Computed values

- reaction HCOOH* → HCO* + OH* on Rh(111) precovered with 1.9 (MeCp) per nm², 1.57 nm² cell: RPBE//rev-vdW-DF2 (remark: the clean surface's cell may differ in width) transition-state energy relative to that on the clean surface, both referenced to the gas phase 0.04 eV